First-principles data

Crystal, Case, Theory, Remark, Minimum E_seg with respect to an equivalent bulk NiAl site (negative if bound) [eV]
Co on the Ni site at the Σ3 (112)[1-10] symmetric tilt grain boundary of CsCl-type NiAl, solute coverage 1.24 atoms/nm², r2SCAN, not checked against measurements; the solute's site lies off the boundary plane, -0.04